CaGaN (space group P4/nmm) by Meep, on r2SCAN -> wire-grid PER at 193 nm 19.2 dB, wire grid polarizer transmission (193 nm) 27 %